First-principles data

MgZn₃O₄ [Amm2], (010)-oriented surface, 7.9 Å film / PBE / mean distance to the closest neighbouring atom: 1.909 Å / film thickness (nucleus to nucleus): 6.956 Å / shortest interatomic distance: 1.860 Å
In5P2As3 [Cm] / PBEsol / unit-cell parameter a: 7.340 Å / unit-cell edge length b: 4.240 Å / lattice constant c: 17.51 Å
NbSe2 [P63/mmc], sheet, 4 layers / PBE+D3(BJ) / cleaving energy: 0.68 J m⁻²
Ta₂PdS₆, tungsten replacing tantalum (W_Ta) in a sheet, 25% W / PBEsol / vacuum work function: 5.26 eV
CsKNa2Se2 [P-4m2] / r2SCAN+D3(BJ) (remark: doubtful: the cell and its end members may not have kept one structure) / formation energy referenced to the F4̄3m phases of KNaSe and CsNaSe: 9.587 meV per atom
wurtzite-stannite copper cadmium germanium sulfide, phosphorus replacing sulfur (P_S) (site 2 of 3), 1 in 16 / PBE / unit-cell parameter a: 7.744 Å / unit-cell edge length b: 6.630 Å / lattice constant c: 6.372 Å / average bond length at the dopant site (4 nearest neighbors): 2.323 Å / relative change in mean atomic volume: 0.168 %
Pb₄S₃Se [R3̄m], (112̄0)-oriented surface, 6.4 Å film / PBE / valence band maximum below the vacuum level: 4.29 eV
Zn₆P₃ICl₂, freestanding sheet / PBEsol (remark: doubtful: the cell and its end members may not have kept one structure) / mixing energy relative to isostructural Zn₂PI and Zn₂PCl sheets: -8.927 meV per atom
TaGe2 [P6222], (0001) surface, 9.1 Å film / rSCAN / vacuum work function: 4.50 eV
Y₃LuO₃S₃ [Pm] / PBEsol / average electron effective mass: 0.84 m_0
delta-molybdenum mononitride [P6₃mc], vanadium replacing molybdenum (site 2 of 2), 1 in 16 / PBEsol / density of electronic states g(E) within roughly 0.4 eV on either side of the Fermi level: 0.423 states/eV per atom
Cs₄HfZrI₈Br₄ [C2/m] / PET-OMat-S+D3(BJ) (machine-learned potential) / average volume per atom: 41.2 Å³/atom